GeTe (R3m), polar rhombohedral structure, in tension along [10-11], other stresses relaxed by r²SCAN → separation of the germanium–tellurium neighbours most extended by the load at 12.5% applied tensile strain 3.669 Å, separation of the germanium–tellurium neighbours most extended by the load at 13.8% applied tensile strain 3.711 Å, separation of the germanium–tellurium neighbours most extended by the load at 15% applied tensile strain 3.753 Å, separation of the germanium–tellurium neighbours most extended by the load at 17.5% applied tensile strain 3.851 Å